Simulation summary

At the DFT (r2SCAN) level, KGaF4 [Pnma] shows a K 3p PDOS per atom integrated over occupied states of 6.0, a DOS-weighted average of E − E_VBM over occupied K 3p states of -8.81 eV, a Ga 4s PDOS per atom integrated over occupied states of 0.4, a DOS-weighted average of E − E_VBM over occupied Ga 4s states of -4.94 eV, a Ga 4p PDOS per atom integrated over occupied states of 0.6 and a DOS-weighted average of E − E_VBM over occupied Ga 4p states of -2.85 eV.

At the DFT (r2SCAN) level, Ti₄Mo₂Ge₃C₃ [C2/c, monoclinic] shows a Ge 4p PDOS per atom integrated over occupied states of 2.8, a centroid of the occupied Ge 4p PDOS (EF = 0) of -3.48 eV, a C 2p PDOS per atom integrated over occupied states of 3.3 and a centroid of the occupied C 2p PDOS (EF = 0) of -4.42 eV.

At the DFT (r2SCAN) level, Mg4Au5Ga [P4/mmm] shows an Au 5d PDOS per atom integrated over occupied states of 9.8, a centroid of the occupied Au 5d PDOS (EF = 0) of -5.08 eV, a Ga 4s PDOS per atom integrated over occupied states of 1.5, a centroid of the occupied Ga 4s PDOS (EF = 0) of -5.98 eV, a Ga 4p PDOS per atom integrated over occupied states of 2.4 and a centroid of the occupied Ga 4p PDOS (EF = 0) of -4.28 eV.

According to r²SCAN+rVV10, C₃H₁₁AlOSi [C2/c, monoclinic] has a C 2p PDOS per atom integrated over occupied states of 3.7, a DOS-weighted average of E − E_VBM over occupied C 2p states of -3.07 eV, an O 2p PDOS per atom integrated over occupied states of 5.2 and a DOS-weighted average of E − E_VBM over occupied O 2p states of -3.81 eV.

At the DFT (r2SCAN) level, LiAgBaF₆ [P312, trigonal] shows an Ag 4d PDOS per atom integrated over occupied states of 8.9, a DOS-weighted average of E − E_VBM over occupied Ag 4d states of -3.48 eV, a Ba 5p PDOS per atom integrated over occupied states of 5.9, a DOS-weighted average of E − E_VBM over occupied Ba 5p states of -9.41 eV, a F 2p PDOS per atom integrated over occupied states of 5.7 and a DOS-weighted average of E − E_VBM over occupied F 2p states of -2.27 eV.

At the DFT (r2SCAN) level, Zr6CO [R32] shows a Zr 4d PDOS per atom integrated over occupied states of 2.9, a centroid of the occupied Zr 4d PDOS (EF = 0) of -1.62 eV, a C 2p PDOS per atom integrated over occupied states of 3.3, a centroid of the occupied C 2p PDOS (EF = 0) of -3.18 eV, an O 2p PDOS per atom integrated over occupied states of 4.8 and a centroid of the occupied O 2p PDOS (EF = 0) of -6.94 eV.

At the DFT (r2SCAN) level, MoMn3Ga2C2 [P3m1] shows a Ga 4p PDOS per atom integrated over occupied states of 2.3, a centroid of the occupied Ga 4p PDOS (EF = 0) of -3.96 eV, a C 2p PDOS per atom integrated over occupied states of 3.3 and a centroid of the occupied C 2p PDOS (EF = 0) of -5.54 eV.

According to DFT (r2SCAN), BaCaPdSi₃ [Fmmm, orthorhombic] has a Ba 5p PDOS per atom integrated over occupied states of 6.0, a centroid of the occupied Ba 5p PDOS (EF = 0) of -13.19 eV, a Pd 4d PDOS per atom integrated over occupied states of 9.5, a centroid of the occupied Pd 4d PDOS (EF = 0) of -3.09 eV, a Si 3p PDOS per atom integrated over occupied states of 3.3 and a centroid of the occupied Si 3p PDOS (EF = 0) of -2.75 eV.

At the DFT (r2SCAN) level, LaYIn2 [Pmmm] shows an In 5s PDOS per atom integrated over occupied states of 1.2, a centroid of the occupied In 5s PDOS (EF = 0) of -5.60 eV, an In 5p PDOS per atom integrated over occupied states of 2.1 and a centroid of the occupied In 5p PDOS (EF = 0) of -1.88 eV.

At the DFT (r2SCAN) level, Zr₂Ni₂GaBi [I4̄2d, tetragonal] shows a Ga 4p PDOS per atom integrated over occupied states of 2.6, a DOS-weighted average of E − E_VBM over occupied Ga 4p states of -1.81 eV, a Bi 6s PDOS per atom integrated over occupied states of 1.6, a DOS-weighted average of E − E_VBM over occupied Bi 6s states of -11.63 eV, a Bi 6p PDOS per atom integrated over occupied states of 3.7 and a DOS-weighted average of E − E_VBM over occupied Bi 6p states of -3.31 eV.

According to DFT (r2SCAN), LaMgIn₄O₈ [R3m, rhombohedral] has an In 5p PDOS per atom integrated over occupied states of 0.7, a centroid of the occupied In 5p PDOS (EF = 0) of -5.96 eV, an O 2p PDOS per atom integrated over occupied states of 4.9 and a centroid of the occupied O 2p PDOS (EF = 0) of -5.21 eV.

According to DFT (r2SCAN), ScPdGa [P6₃/mmc, hexagonal] has a Ga 4p PDOS per atom integrated over occupied states of 2.5 and a centroid of the occupied Ga 4p PDOS (EF = 0) of -2.58 eV.

At the DFT (r2SCAN) level, Ge₂ON₂ [Cc, monoclinic] shows a N 2p PDOS per atom integrated over occupied states of 4.4 and a DOS-weighted average of E − E_VBM over occupied N 2p states of -2.91 eV.

At the r²SCAN+rVV10 level, La₂CoS [Cmcm, orthorhombic] shows a La 5d PDOS per atom integrated over occupied states of 2.2, a centroid of the occupied La 5d PDOS (EF = 0) of -2.26 eV, a La 4f PDOS per atom integrated over occupied states of 0.2, a centroid of the occupied La 4f PDOS (EF = 0) of -1.98 eV, a Co 3d PDOS per atom integrated over occupied states of 7.8 and a centroid of the occupied Co 3d PDOS (EF = 0) of -1.98 eV.

At the DFT (r2SCAN) level, CsAc2F7 [Cmmm] shows a Cs 5p PDOS per atom integrated over occupied states of 5.9, a DOS-weighted average of E − E_VBM over occupied Cs 5p states of -4.79 eV, an Ac 6d PDOS per atom integrated over occupied states of 0.8, a DOS-weighted average of E − E_VBM over occupied Ac 6d states of -1.70 eV, an Ac 5f PDOS per atom integrated over occupied states of 0.4 and a DOS-weighted average of E − E_VBM over occupied Ac 5f states of -1.18 eV.

According to DFT (r2SCAN), thorium nitride chloride [P4/nmm, tetragonal] has a Th 6d PDOS per atom integrated over occupied states of 1.8, a DOS-weighted average of E − E_VBM over occupied Th 6d states of -2.91 eV, a Th 5f PDOS per atom integrated over occupied states of 0.7, a DOS-weighted average of E − E_VBM over occupied Th 5f states of -1.39 eV, a N 2p PDOS per atom integrated over occupied states of 3.8 and a DOS-weighted average of E − E_VBM over occupied N 2p states of -1.42 eV.